{"formula": "clean c-TaN(100) with a distorted structure", "case": "surface Ta atom (bonded to 3 N, and to O of the adsorbate; 0.1 Å above the adsorbate-free surface's top heavy atom) beside adsorbed atomic O, adsorbed at a surface density of 0.65 × 10¹⁴ per cm²", "xc": "PBEsol ΔSCF on r²SCAN+rVV10 geometries", "remark": "its lab check passed, but had no case like this; the thin slab distorts; the surface is metastable, as it has a lower form; a lower magnetic state wasn't used; the slab is probably too thin, so it may be 0.4 eV off; its calibration, in a metal, may not carry over; a bond of the surface opens", "core-level Ta 4f7/2 binding energy (from the Fermi level, calibrated to one measured line) [eV]": 24.00}
{"formula": "bare Ta(110)", "case": "surface Ta atom (bonded to 10 Ta, and to 2 F of the adsorbate; 0.1 Å above the adsorbate-free surface's top heavy atom) beside reacted XeF2 (split into Xe (with no bond to the surface) and 2 × F (on Ta)), coverage 0.81 per nm²", "xc": "r²SCAN ΔSCF on r²SCAN+rVV10 geometries", "remark": "its lab check passed, but had no case like this; other products may be lower", "core-level Ta 4f7/2 binding energy (from the Fermi level, calibrated to one measured line) [eV]": 22.43, "core-level Ta 4f7/2 binding-energy shift (relative to the substrate's own line) [eV]": 0.87, "initial-state part of the Ta 4f7/2 shift (relative to the substrate's own line) [eV]": 1.00, "final-state (screening) part of the Ta 4f7/2 shift (relative to the substrate's own line) [eV]": -0.13}